{"formula": "Sc6Hf(CN2)2N6", "sg": "C2/m", "xc": "r²SCAN", "shear modulus [GPa]": 62, "Young's modulus [GPa]": 163}